First-principles data

Ti4Co3Pd in R-3m by EAM (force field) -> lowest zone-center optical phonon frequency (negative if imaginary) 88.89 1/cm
K2CdCl4 in C2/m by PBEsol -> E_form -1.6 eV/atom